Calculated properties

| Crystal | Case | Method | min. N-Ti bond distance [Å] | Distance from N to its farthest bonded Ti neighbor [Å] | r(N_surf–Al_ads) [Å] |
|---|---|---|---|---|---|
| clean TiN(100) surface | surface N atom (bonded to 5 Ti, and to Al of the adsorbate; 0.1 Å above the adsorbate-free surface's top heavy atom) beside intact adsorbed AlMe2Cl, adsorbate coverage of 0.86 per nm² | r2SCAN+rVV10 | 2.19 | 2.21 | 1.92 |